First-principles data

- V2CO [P-6m2]: GGA-PBEsol volume per atom 8.8 A^3/atom
- rhombohedral TaBiCs4Cl12 [No. 166], +1% biaxial strain in the (0001) plane: GGA-PBE calculated smallest valence-to-conduction band gap at the same k-point 1.249 eV
- AlB2-type ZrB2, +3.6% uniaxial strain along [11-20], other dimensions held: PET-OMat-S (machine-learned potential) E(ε) − E(0) 20.01 meV per atom, uniaxial stress (tension positive) 16.65 GPa
- rhombohedral SnMg4Se4Te [No. 160]: GGA-PBEsol CBM effective mass 0.25 mₑ
- rhombohedral P2TeSe [No. 166]: GGA-PBEsol (remark: doubtful) ⟨v_F⟩ 13.03 10⁵ m/s
- zincblende MgS: GGA-PBE calculated smallest valence-to-conduction band gap at the same k-point 3.385 eV
- L12 PtNi3: AM05 electronic DOS in a window of about ±0.2 eV centered on the Fermi energy 1.652 states/eV per atom, spin polarization P close to the Fermi level -63.74 %, G_Hill 105.0 GPa, Hill-averaged Young's modulus 274.5 GPa, C11 321.7 GPa, C12 194.5 GPa
- YTaO4 [P-4m2]: r²SCAN (remark: doubtful) harmonic mean of the directional hole effective masses 1.393 mₑ
- cubic SnNiCo2 [No. 216]: MACE-MPA-0 (machine-learned potential) (remark: without LO-TO splitting) highest phonon wavenumber at q = 0 (without LO–TO splitting) 202 cm^-1
- PbBi2Te4, sheet: GGA-PBEsol electron affinity (EA) 4.44 eV
- trigonal Pb3SiGe4 [No. 156]: GGA-PBE ρ 6.814 g/cm^3, mean nearest-neighbor separation 2.636 Å, lattice parameter a 3.909 Å, c 17.32 Å, Pb-site bond length averaged over the 4 nearest neighbours 3.223 Å
- tetragonal GaAlSb2 [No. 115]: PET-OMAD-S (machine-learned potential) volume per atom 28.8 A^3/atom
- monoclinic SnGeS2Te2 [No. 6]: PBE+D3(BJ) lattice parameter a 5.911 Å, b-axis length 3.824 Å, c 6.701 Å, ρ 5.642 g/cm^3, mean nearest-neighbor separation 2.659 Å, conventional unit cell angle β 97.13 deg
- orthorhombic NiPtFeMn [No. 25], +1% biaxial strain in the (010) plane: GGA-PBE (remark: doubtful) lattice parameter a 2.753 Å, b-axis length 3.546 Å, c 5.450 Å, ρ 11.38 g/cm^3, mean nearest-neighbor separation 2.604 Å, min. Ni–1NN distance 2.578 Å
- delta′-NbN, started as P63/mmc: r²SCAN ΔE_f -1.31 eV atom⁻¹ [measured: NbN (phase not stated): formation enthalpy -59 kcal/mol (298 K)]
- orthorhombic Al4B4N7As [No. 25]: rev-vdW-DF2 CBM effective mass 1.43 mₑ